DFT results

monoclinic hafnium oxide, Zr–Y complex (Zr_Hf–Y_Hf), charge 0, spin 1/2, about C1 symmetry, nucleus: Y with 7 O at 2.16 to 2.37 Å, part of the defect, 2.37 Å from the atom with the most spin
functional: HSE06 hybrid DFT
net spin within the atom's Voronoi cell: -0.004 electrons
spin-up minus spin-down s occupation in the atom's PAW sphere: -0.001 electrons
net p-electron spin within the atom's projector augmented-wave sphere: -0.003 electrons
d-orbital spin population in the atom's PAW sphere: -0.006 electrons

4H-SiC in P63mc, S on C's site next to a vacancy of Si, 4H polytype, charge +1, spin 3/2, on the hexagonal site of Si and the quasi-cubic site of C, about Cs symmetry, nucleus: Si with 4 C at 1.84 to 1.89 Å, 1.84 Å from the atom with the most spin, mean of 4 alike
functional: HSE06 hybrid DFT
remark: a state with opposed spins is lower; the ground state is unsure
net spin within the atom's Voronoi cell: 0.009 electrons
spin-up minus spin-down s occupation in the atom's PAW sphere: -0.004 electrons
net p-electron spin within the atom's projector augmented-wave sphere: -0.008 electrons
d-orbital spin population in the atom's PAW sphere: 0.011 electrons